First-principles data

Ti4NiPt in P4/mmm | GGA-PBEsol | average DOS within approximately ±0.4 eV of the Fermi level 0.822 states/eV per atom | VRH shear modulus G 69.45 GPa | polycrystalline Young's modulus (Hill) 182.6 GPa | C11 251.4 GPa | C12 120.2 GPa | C13 132.5 GPa